DFT results

Ba-I, +3% biaxial (001) strain at constant perpendicular cell length by r2SCAN => electron-phonon resistivity at 300 K 26.3 μΩ cm; vs experiment: unstrained Ba (bcc, Im-3m): resistivity = 35.7 μΩ cm (293 K)
RbMgAuTe₂ in Cmme by PBEsol (remark: doubtful) => electron effective mass 0.35 mₑ
Y₄InGa₃Se₂ in Pm by PBEsol => density of states within about 0.4 eV of the Fermi energy 0.245 states/eV per atom, shear modulus (VRH average) 48.72 GPa, Hill Young's modulus EH 120.5 GPa, Γ-point frequency of the computational cell's topmost phonon branch 261.6 cm-1, ΔE_mix vs. R3̄m Y₂Ga₂Se and R3̄m Y₂In₂Se 12.59 meV/atom, νH 0.237
YSc₂InN₄ in I4/mmm by LDA => electron effective mass 0.31 mₑ
orthorhombic Bi₂S₃ by HSE06+D3 (remark: doubtful: the k-points may have missed a band edge, or a crossing of bands) => theoretical bandgap energy 2.12 eV; vs experiment: band gap = 1.3 eV (orthorhombic)
Bi₂S₂Se in Immm by r2SCAN => formation energy from the elements -0.38 eV atom⁻¹
Na2AlGaTe4 in I-42m by SevenNet-l3i5+D3(BJ) (machine-learned potential) => elastic tensor component C44 12.40 GPa, νH 0.324
Cs2RuBr2Cl4 in I4/mmm by r2SCAN => largest atomic spin magnetic moment 1.435 μB